Computed values

| formula | symmetry | theory | remark | energy of mixing from LiCuO and NaCuO in the I4/mmm structure [meV/atom] |
|---|---|---|---|---|
| ordered Na0.25Li0.75CuO | Imm2 | HSE06+D4 | doubtful: it includes the strain energy of another functional's geometry | 54.19 |
| ordered Na0.5Li0.5CuO | Immm | MACE-MPA-0 (machine-learned potential) | doubtful: the cell and its end members may not have kept one structure | 45.49 |